| Crystal | Space group | Case | Functional | Nearest-neighbor distance of Os in the bulk [Å] | q_Löwdin(Os), bulk [e] |
|---|---|---|---|---|---|
| Nb | Im-3m | substitutional Os (Nb site) at the 1/2⟨111⟩ dislocation of edge character, slip vector 1/2⟨111⟩ on (110), line sense along ⟨112⟩, one defect per 8.0 Å of dislocation length | GGA-PBEsol | 2.78 | 0.20 |